Computed values

dimerized Si(100)-(2×1) slab with one Si–OH and one Si–H bond per dimer (all Si–OH on the same side of the row), band of the bend of OH bonded to Si (mixed with the rock of CH3 bonded to N; one mode per cell) at the reacting site after the step O-H* + Hf(NEtMe)4 → O-Hf(NEtMe)3* + HNEtMe, in-plane cell area of 1.2 nm² by r2SCAN+rVV10 (remark: not checked against measurements; this method's intensities are noisy on Si and Ge, and weak ones by twofold or more; the product may have lower forms) => IR intensity per cell from the dynamic dipole normal to the surface 15 km/mol
α-cristobalite SiO₂(101) slab bearing 4.9 NH₂ per square nanometer of surface, band of the N-H stretch of weakly hydrogen-bonded NH bonded to two Si (one mode per cell) at the reacting site after the step N-H* + SiMe3(NMe2) → N-SiMe3* + HNMe2, in-plane cell area of 1.6 nm² by DFT-PBEsol (remark: not checked against measurements; one of several forms of this termination; the product may have lower forms; rough, from few k-points) => IR intensity per cell summed over both in-plane directions 560 km/mol